Simulation summary

Q: What does LDA give for ordered Mg₀.₅Hg₀.₅Te₀.₂₅Se₀.₇₅ (Pm, no. 6) (remark: doubtful: it includes the strain energy of another functional's geometry)?
A: The ΔHf is -0.62 eV per atom.